First-principles data

formula; symmetry; case; theory; remark; result
non-crystalline SiO2 with 1 mol of OH per 6 mol of Si (simulation cell Si36O75H6); -; one HCl molecule, at one cell's bottleneck, in a ring of 10 Si and 10 O atoms, centred 0.68 Å from the nearest atom of the undisturbed glass, closest contact H to O 1.56 Å; transition-state theory on r²SCAN+rVV10; "not checked against measurements; the glass is a bond-switching model; may hold only below about 10^5 Pa; the top is approximate, as no saddle converged; uncertain by an order of magnitude or more; a real film may be far more permeable"; base-10 logarithm of the gas permeability of that cell in mol/(m·s·Pa) at 25 °C in the dilute limit -44.2
(001)-oriented SnF4 surface; -; reaction Sn* + 4 F* + 2 PMe3(g) → Sn vacancy + SnF4(PMe3)2(g) at a top Sn atom (originally bonded to 6 F), 1.65 nm² cell; HSE06-D3(BJ)//r²SCAN+rVV10; not checked against measurements; overall reaction energy per atom removed 1.45 eV
gaseous TaF3Cl2⁻; -; doublet, anion of: dichlorotrifluorotantalum; ωB97X-D3(BJ); -; "q_Hirshfeld(Ta) 0.58 e; lowest Hirshfeld partial charge on any F atom -0.28 e; max. Hirshfeld charge on one F atom -0.26 e; Hirshfeld atomic charge of each Cl -0.38 e; Hirshfeld N_α − N_β for the Ta atom 0.80; minimum Hirshfeld spin population on any F atom 0.00"
InGaZnO4 (amorphous, low density, 5.53 g/cm³); -; "O atom (bonded to 1 In and 2 Zn; 3.30 Å from the defect) at an O vacancy holding two H (charge +2; as one H on metal and a hydroxyl; the missing O was bonded to 4 In; nearest metals In at 2.3 Å, In at 2.3 Å, In at 2.3 Å, In at 2.6 Å and Ga at 3.6 Å)"; r²SCAN; "not checked against measurements; a learned potential made the glass; without the cell's charged background, about 0.2 eV higher per unit of positive charge; with the core hole its sign may differ"; "initial-state contribution to the O 1s binding energy shift from the average over O atoms in the defect-free film -0.53 eV; initial-state O 1s core-level shift (CLS) from the same atom's binding energy in the pristine structure 0.18 eV"
Si(111), with one Cl on each top Si atom; -; "Al atom (in C2H6Al; bonded to 2 C, and to Cl of the surface) of reacted AlMe3 (split into C2H6AlCl (with Cl from the slab, with no bond to the surface) and CH3 (on Si)), coverage 0.87 per nm²"; r²SCAN ΔSCF on r²SCAN+rVV10 geometries; "its lab check passed, but had no case like this; its calibration, in a metal, may not carry over; other products may be lower"; Al 2p3/2 binding energy (referenced to the vacuum level of the adsorbate-free surface, calibrated to one measured line) 79.27 eV
reaction cyclo[C(CH3)(O)CHCHCHCH]* → (MeCp)* + O* on Ir(211); -; -; harmonic transition-state theory on r²SCAN+rVV10//rev-vdW-DF2; the same calculation in rev-vdW-DF2 missed its lab check on barriers; "base-10 logarithm of the forward reaction rate constant in s⁻¹ at 200 °C 1.3; base-10 logarithm of the forward reaction rate constant in s⁻¹ at 300 °C 3.4; base-10 logarithm of the forward reaction rate constant in s⁻¹ at 400 °C 4.9; log10 k_b (s⁻¹ per site, unit coverages) at 300 °C -5.7"
P42/nmc-phase HfO2 with 12.5% Al and 6.25% Ti cation substitution, compensated by vacancies on 3.12% of the O sites; -; stress-free, one quasi-random Hf26Al4Ti2O62 cell; HSE; "not checked against measurements; the tetragonal cell is distorted, and is tetragonal only on average"; calculated bandgap (counting any defect levels) 4.8 eV
Gd-substituted polar orthorhombic ZrO2 with Gd on 6.25% of cation sites and 1.56% of the O sites vacant to compensate it; -; clamped to the polar phase's (001) plane at +1% biaxial strain, in its own lowest orientation, one quasi-random Zr30Gd2O63 cell; HSE06 on r²SCAN+rVV10 geometries; "not checked against measurements; 4f levels left out"; calculated bandgap (counting any defect levels) 5.0 eV
isolated neutral Kr–Zr diatomic system; -; lowest electronic state found, spin-unrestricted; scalar-relativistic r²SCAN; -; "S² expectation value at an internuclear distance of 0.3 Å 2.00; S² expectation value at an internuclear distance of 0.35 Å 0.00; S² expectation value at an internuclear distance of 0.4 Å 0.00; S² expectation value at an internuclear distance of 0.45 Å 0.00; S² expectation value at an internuclear distance of 0.5 Å 2.00; S² expectation value at an internuclear distance of 0.6 Å 0.00"
CuAl2; I4/mcm; free-standing 1.1 nm thick (100) film, 11 atomic layers, both faces Al-terminated and cut 1.09 Å above the next Al layer, 300 K, current along [010]; RPBE on rescaled r²SCAN geometries; not checked against measurements; "width-normalised ballistic conductance for a chemical potential shift of -0.2 eV 12.2 G₀/nm; width-normalised ballistic conductance for a chemical potential shift of -0.1 eV 12.4 G₀/nm; width-normalised ballistic conductance for a chemical potential shift of +0.1 eV 12.8 G₀/nm; width-normalised ballistic conductance for a chemical potential shift of +0.2 eV 13.2 G₀/nm"
non-crystalline In–Ga–Zn oxide with [In]:[Ga]:[Zn] = 2:1:3; -; "O atom (bonded to 2 In and 1 Zn; to 2 In and 2 Zn without the defect; 3.15 Å from the defect) at an O vacancy holding one H (charge +1; as H on metal; the missing O was bonded to 1 In, 1 Ga and 2 Zn; nearest metals Ga at 1.8 Å, Zn at 2.0 Å, Zn at 2.4 Å, In at 2.6 Å and Zn at 3.5 Å)"; r²SCAN; "not checked against measurements; a learned potential made the glass; without the cell's charged background, about 0.2 eV higher per unit of positive charge; with the core hole its sign may differ"; "initial-state contribution to the O 1s binding energy shift from the average over O atoms in the defect-free film -0.17 eV; initial-state O 1s core-level shift (CLS) from the same atom's binding energy in the pristine structure 0.15 eV"
bare Ta(110) surface; -; "Cl atom (bonded to 3 Ta of the surface; Cl-surface Ta 2.52 to 2.72 Å) of reacted AlCl3 (split into Al (on Ta) and 3 × Cl (on Ta)), coverage 0.81 per nm²"; r²SCAN ΔSCF on r²SCAN+rVV10 geometries; "not checked against measurements; other products may be lower"; "Cl 2p3/2 core-electron binding energy shift (ΔCEBE) relative to Cl bound to Al in an isolated AlCl3 molecule once the adsorbate-free substrate's work function is added -1.62 eV; Cl 2p3/2 initial-state shift vs. Al-bound Cl in AlCl3(g), adsorbate-free surface work function added 1.68 eV; screening term in ΔE_B(Cl 2p3/2) relative to Al-bound Cl in AlCl3(g), with the adsorbate-free work function φ added to the Fermi-referenced E_B -3.30 eV"
Si adsorbed on Mo(111); -; 1.9 Si atoms/nm², most stable site; rev-vdW-DF2; -; "maximum host-atom displacement Δr_max 0.22 Å; host-lattice strain energy 0.31 eV"
gas-phase reaction GaH2(NMe2) → GaH3 + MeN=CH2; -; -; r²SCAN-D4//PBE0-D3(BJ); "not checked against measurements; the saddle lies below the separated products"; ΔH^‡(298 K), single step 146.8 kJ mol⁻¹
4H-SiC(0001), with one H on each top Si atom, after replacing 6.1 H per nm² by F; -; 0.98 nm² cell; r²SCAN+rVV10; "from a provisional projection; on the hexagonally stacked one of this polytype's two terraces"; "average Si-C back-bond ICOHP before surface modification (bonds that stay intact, surface Si that receives 1 added F) -7.02 eV; ⟨ICOHP⟩ of intact Si–C backbonds, after modification, surface Si with 1 added F -7.36 eV"
Al(CH3)3Cl(a) → Al(CH3)3(a) + Cl(a) on Al3Sc(111)-Al/Sc; -; -; harmonic transition-state theory on rev-vdW-DF2; "this method missed its lab check on barriers; the path may rise further; only an estimate, as no saddle converged"; log10 k_b (s⁻¹ per site, unit coverages) at 300 °C 8.0